Simulation summary

We ran r2SCAN on tetragonal Cu$_2$Tl$_2$NaF$_7$ in I4/mmm, #139 and found that its density of states at the Fermi energy including spin-orbit interaction is 0.15 per eV per atom.
We ran r2SCAN on tetragonal AgPtIr in P4/nmm, #129 and found that its density of states at the Fermi energy including spin-orbit interaction is 0.58 per eV per atom.